r2SCAN gives Ru at the Σ27 (115)[1-10] symmetric tilt grain boundary in fcc Cu (one solute atom per 1.00 nm²) (remark: this method missed its lab check) a segregation energy from a substitutional site in bulk Cu (negative if bound) (most stable site) of -0.19 eV.